Computed values

| Compound | Symmetry | Method | Elastic constant (C11) [GPa] | Elastic constant (C12) [GPa] | Elastic constant (C13) [GPa] | Elastic constant (C22) [GPa] | Elastic constant (C23) [GPa] | Elastic constant (C33) [GPa] |
|---|---|---|---|---|---|---|---|---|
| Fe4DyBaO7 | P1 | r2SCAN+U | 127 | 78.7 | 103 | 168 | 100 | 174 |